Computed values

Crystal & Theory & Result \\
\hline
H migration in the +1 charge state along O-Si⁴⁺-O in a-SiO$_{2}$ (model A, around site 40, Si-O-Si angles 128° and 128°) & HSE06 hybrid DFT & defect formation energy relative to the atom in c-Si and an equally charged host -5.29 eV; energy change ΔE of the diffusion jump 0.566 eV; migration energy barrier 1.91 eV \\
Ge jump along O–Si⁴⁺–O in Si(110)/SiO$_{2}$ interface model A strained by -0.1% with a net charge of +1 (around 21, Si–O–Si bond angles of 141° and 117°) & HSE06 hybrid DFT & defect formation energy relative to the atom in c-Si and an equally charged host 4.49 eV; migration energy barrier 0.113 eV \\